DFT results

| formula | symmetry | system | theory | remark | substitution energy [eV] |
|---|---|---|---|---|---|
| Ca6SnO8 | Fm-3m | H substituting for O (6-fold site), 1 in 16 | LDA | doubtful: it includes the strain energy of another functional's geometry | 6.71 |
| A15 Mo3Pt | Pm-3n, no. 223 | substitutional lead impurity at the platinum site (PbPt), 1/8 substitution | r2SCAN | - | 2.04 |
| inverse Heusler Mn2CoGa | F-43m | Mo substituting for Mn (next to 4 Co and 4 Mn), 1 in 16 | r2SCAN | doubtful | 0.65 |
| Ba2Ir3O8 | C2/m, no. 12 | substitutional fluorine impurity at the oxygen site (FO) (site 2 of 3), 1/16 substitution | r2SCAN+D3(BJ)-ATM | - | -0.78 |
| Nb6MnAl | Pm-3, no. 200 | substitutional chromium impurity at the manganese site (CrMn), 1/4 substitution | r2SCAN+rVV10 | - | 0.30 |
| In3Ga5P2As6 | P1, no. 1 | substitutional lead impurity at the gallium site (PbGa) (site 1 of 5), 1/10 substitution | PBEsol | doubtful | 1.35 |
| Ba2UMnO6 | Fm-3m, no. 225 | substitutional tungsten impurity at the uranium site (WU), 1/4 substitution | HSE06 | doubtful: it includes the strain energy of another functional's geometry | 3.16 |
| BaNb2O6 (barium metaniobate) | Pbam, no. 55 | substitutional germanium impurity at the oxygen site (GeO) (site 2 of 3), 1/24 substitution | r2SCAN | - | 8.16 |
| rhombohedral beta-CuCNS | - | substitutional antimony impurity at the sulfur site (SbS), 1/8 substitution | HSE06 | - | 2.15 |
| Hf2Ti2SnS10 | - | substitutional chlorine impurity at the sulfur site (ClS) (next to 1 Sn and 2 Ti) in a sheet, 1/30 substitution | HSE06 | - | -0.64 |
| Ta3AlB8 | P6/mmm | Nb substituting for Ta (site 1 of 2), 1 in 12 | PET-OMat-S (machine-learned potential) | - | -0.17 |
| BeSiSb2 | I-42d, no. 122 | substitutional boron impurity at the silicon site (BSi), 1/8 substitution | rSCAN | doubtful: it includes the strain energy of another functional's geometry | 1.13 |